Formula  Case  Method  Remark  Mean length of the N atom's bonds to the host (in the second atomic layer) [Å]
H-covered (11-20) face of 4H-SiC  neutral N atom on C's site, 1.07 nm² slab cell  r²SCAN+rVV10  includes a rearrangement of the surface  1.78